Simulation summary

Calculations on PdLi2H4 in I4/mmm, no. 139 with GGA-PBEsol (remark: without LO-TO splitting) yield a top zone-centre optical mode of 1896 cm⁻¹. With HSE, we obtain for ZrV2O4 in Imma (remark: without LO-TO splitting) a top zone-centre optical mode of 685 cm⁻¹.